DFT results

| Formula | Space group | System | Method | Remark | Result |
|---|---|---|---|---|---|
| bixbyite scandium(III) oxide | - | vacancy–F defect pair (VO–FO), charge -1, atom: Sc with 4 O at 2.05 to 2.22 Å and 1 F at 2.55 Å, 2.0 Å from the defect | HSE06 ΔSCF on r2SCAN geometries | such values missed their lab check, which had only other elements | core-level Sc 2p binding-energy shift (relative to the same site in the perfect crystal) -3.29 eV; core-level Sc 2p binding-energy shift (relative to the mean over Sc's sites in the perfect crystal) -3.32 eV |
| wurtzite AlN | P63mc | B on Al's site next to Sc on Al's site, charge 0, atom: Sc with 4 N at 2.03 to 2.08 Å, part of the defect | r2SCAN ΔSCF | such values missed their lab check, which had only other elements | core-level Sc 2p binding-energy shift (relative to Sc on Al's site at charge 0) 0.03 eV; initial-state part of the Sc 2p shift (relative to Sc on Al's site at charge 0) 0.09 eV; final-state (screening) part of the Sc 2p shift (relative to Sc on Al's site at charge 0) -0.06 eV |